Computed values

When orthorhombic Hf1 O4 V1 in Cmmm, orthorhombic is calculated with GGA-PBEsol, the atomic volume is 11.0 Å³/atom.

When monoclinic Cu2 Pd1 Sn1 in P2_1/m, monoclinic (+0.5% (001) biaxial strain) is calculated with PET-OMAD-S (machine-learned potential), the atomic volume is 14.5 Å³/atom.